DFT results

the reaction Al(CH3)2Cl* + RuF5* → Al(CH3)2ClF* + RuF4* on Al/Ru-terminated RuAl(110)
functional: r2SCAN+rVV10//rev-vdW-DF2
remark: this method puts whole depositions too far uphill; an adsorbate has partly split; the energy of spin polarization is rev-vdW-DF2's; the slab's lower magnetic state isn't used
reaction energy for separately adsorbed reactants and products: -1.20 eV